Calculated properties

According to r²SCAN, neutral vanadium on the Sr site in VAgSrO4 [P2_1/m] (periodic cell with 28 atoms) has a maximum site-projected spin moment of 1.596 μB.
According to MACE-MPA-0 (machine-learned potential), a (010)-oriented Cu7Co surface [P2_1/m] (3.7 Å thick) has a γ_surf of 1.60 J m-2.
At the r2SCAN+D3(BJ)-ATM level, substitutional Ti on the La site (TiLa) (8-fold site) in monoclinic lanthanum oxyorthosilicate (1 in every 8 substituted) (remark: doubtful: it includes the strain energy of another functional's geometry) shows a substitutional energy of 3.95 eV.
According to HISS, a sheet of CaO4Cl2 [Ccce] (2 layers) (remark: doubtful) has a hole conductivity effective mass (directional harmonic mean) of 6.428 m₀.
At the rVV10 level, MoW2NbTe8 [P3m1] shows a density of states N(E) averaged over approximately E_F ± 0.4 eV of 0.344 states/eV per atom.
At the GGA-PBEsol level, substitutional Nb on the Zr site (NbZr) in Rh2ZrHf3 [P4mm] (1 in every 4 substituted) shows a density of states N(E) averaged over approximately E_F ± 0.4 eV of 0.730 states/eV per atom.
According to DFT-LDA, As substituting for Al in TaCo2Al [Fm-3m] (1 in 8) has a density of states N(E) averaged over approximately E_F ± 0.4 eV of 0.800 states/eV per atom, a spin polarisation in the vicinity of the Fermi level of -16.45 %, a total spin moment per cell of 12.29 μB and a maximum site-projected spin moment of 0.739 μB.
According to TM, WCs2SBr5 [I4mm] (remark: doubtful: the average over energy may be far from the value at the Fermi level itself, and can even change the other way) has a density of states N(E) averaged over approximately E_F ± 0.4 eV of 0.409 states/eV per atom.
At the HSE level, a (11-20)-oriented Al3GaAs3Sb surface [P3m1] (6.1 Å thick) shows a theoretical E_g^dir of 1.289 eV.
According to r²SCAN, a (010)-oriented Al4CuAg2 surface [Imm2] (9.6 Å thick) has a WF of 4.39 eV.
At the r2SCAN+SOC level, Mo8Ti2Ge3Si3 [P1] shows a density of states N(E) averaged over approximately E_F ± 0.4 eV of 0.552 states/eV per atom.
According to GGA-PBEsol, Hf2AgLiSc2Se8 [Imm2] has a formation energy per atom of -1.32 eV per atom.
At the GGA-PBEsol level, a (11-20)-oriented Li6AsSb surface [P-6m2] (9.0 Å thick) shows an E_vac − E_VBM of 4.00 eV.
According to EAM (force field), TiCoAgAl [P4mm] (remark: doubtful: it relaxed to a cell whose proportions differ from the given one's by over 8%) has a lowest optical-branch frequency at the BZ center (negative for an imaginary mode) of 90.03 cm⁻¹.
According to r²SCAN, substitutional Pb on the Bi site (PbBi) (7-fold site) in Bi5HfLa3 [P6_3/mcm] (dopant: Pb, 10%) (remark: doubtful: the k-mesh, or the interpolation on it, may be too coarse) has a lattice parameter a of 9.880 Å and a c lattice constant of 6.514 Å.
At the HSE level, a (11-20)-oriented Ag2CaLi2As2 surface [R-3m] (11.0 Å thick) (remark: doubtful: it includes the strain energy of another functional's geometry) shows a γ_surf of 0.78 J m-2.